crystal	space group	functional	result
RuTl2NaF6	Fm-3m	r2SCAN	conduction-band density-of-states effective mass 27 m0; effective DOS N_c (T = 300 K) 3.6e+21 cm⁻³; separation between the lowest conduction band and the next one of the same spin 0.96 eV; hole eff. mass 20 m0; valence-band density-of-states effective mass 14 m0; valence band effective density of states N_v at 300 K 1.3e+21 cm⁻³
GaTiRh2	I4/mmm	r2SCAN	L* value 76; a* value 0.00; CIE 1976 b* coordinate -1; metric chroma C*_ab 1
InZnTlCl6	P312	r2SCAN+rVV10 shifted to the HSE06 gap	RI (long-wavelength limit) 1.85; high-frequency dielectric constant 3.40; n(589 nm) 1.89; birefringence in the long-wavelength limit 0.014; Δn(589 nm) 0.016; V_d 29
La2C2F	C2/c	r2SCAN	average volume of lanthanum atoms by Bader partitioning 23.5 Å^3; average volume of carbon atoms by Bader partitioning 16.3 Å^3; average volume of fluorine atoms by Bader partitioning 16.5 Å^3
Li3AsO4·8H2O	P1	r2SCAN+rVV10	average electron effective mass 0.58 m0
Zn8Co4Y	I4/mmm	r2SCAN	plasma energy 3.98 eV; v_F,rms 4.72 ×10⁵ m/s; interconnect figure of merit ρλ 16.7 ×10⁻¹⁶ Ω m²; minimum plasma frequency 3.21 eV; plasma frequency along the direction where it is highest 4.31 eV; product of resistivity and electron mean free path along the most favourable axis 14.3 ×10⁻¹⁶ Ω m²
MoZrO5	C2/c	GW (G0W0@r2SCAN)	calculated minimum direct band gap 4.55 eV; renormalisation factor Z at the valence-band maximum 0.75; quasiparticle renormalization factor Z at the CBM 0.79; bandgap calculated with spin–orbit coupling (SOC) 4.51 eV; calculated SOC-corrected minimum direct gap 4.55 eV
SnIrNi2	P4/mmm	r2SCAN	ρλ product along the least favorable axis 16.9 ×10⁻¹⁶ Ω m²; charge-current spin polarization P_j 34 %
Zn3CaSr2	P4/mmm	r2SCAN	cell volume per atom 27.6 Å³ per atom
AuAc2O2	I4/mmm	r2SCAN	width of the hyperbolic region 1.11 eV; mean ε2 over 800–2500 nm (interband only, no Drude term) 1.9
C5H5Ag2Cl2NS	P21/c	r2SCAN+rVV10	rate of change of the band gap with pressure -58.9 meV/GPa; calculated band gap volume deformation potential 1.35 eV; calculated dE_g^dir/d ln V 1.49 eV; bulk modulus B 22.9 GPa
Cu8Pt3	C2/m	r2SCAN	average volume of platinum atoms by Bader partitioning 17.6 Å^3; average volume of copper atoms by Bader partitioning 10.8 Å^3
Pd2PrGe	Pnma	r2SCAN	magnitude of e²qQ/h at the Ge site 24.0 MHz; maximum germanium nuclear quadrupole resonance (NQR) frequency 3.69 MHz
GaZr2C	R-3m	r2SCAN	electronic density of states at the Fermi level N(E_F) 0.31 per eV per atom
In5Mg3Ba2	P-4m2	r2SCAN	average volume of barium atoms by Bader partitioning 30.3 Å^3; average volume of magnesium atoms by Bader partitioning 10.3 Å^3; average volume of indium atoms by Bader partitioning 41.2 Å^3
K4TlNp3Se8	R-3m	r2SCAN+rVV10	V_zz at the Tl nucleus 2.70 ×10²¹ V/m²; thallium electric field gradient (EFG) asymmetry parameter 0.00